First-principles data

formula & space group & case & method & remark & result \\
\hline
tetragonal NiCu$_2$Al & I$\bar{4}$m2 & (100) surface plane, film thickness 9.1 Å & r2SCAN+rVV10 & - & work function 4.64 eV \\
Sc2TaNbO8 & Immm & - & DFT (PBEsol) & doubtful: the cell and its end members may not have kept one structure & energy of mixing from ScTaO4 and ScNbO4 in the Cmmm structure 0.151 meV/atom \\
InGaAl3Sb5 & P1 & As replacing Sb (next to 2 Al and 2 In), substitution level 1/15 & DFT (r2SCAN) & - & lattice constant a 4.393 Å; lattice constant b 6.213 Å; lattice constant c 11.62 Å; mean distance from the doped site to its 4 nearest neighbours 2.576 Å; change in volume per atom -1.516 % \\
hexagonal MgCu$_6$Al & P$\bar{6}$m2 & neutral Mg on the Cu site (MgCu) (site 2 of 2), 24 atoms per supercell, pure elements as reference & OFR2 & doubtful: it includes the strain energy of another functional's geometry & formation energy 0.46 eV \\
MgVRu2 & P4/mmm & (110) surface, 4.2 Å film & DFT (r2SCAN) & - & surface energy 2.32 J/m2 \\
orthorhombic TaTi$_4$Nb$_4$ & Fmm2 & - & DFT (PBEsol) & - & volume 17.0 Å³/atom \\
monoclinic Ti$_5$Nb$_3$CN$_7$ & Cm & Mo atom occupying a Nb lattice site (MoNb) (site 2 of 2), substituted fraction x = 1/6 & hybrid DFT (HSE06) & - & substitution energy 1.57 eV \\
orthorhombic Fe$_5$Ag$_4$Ni & Pmmm & - & hybrid DFT (HSE06) & doubtful: it includes the strain energy of another functional's geometry & formation energy 0.26 eV/atom \\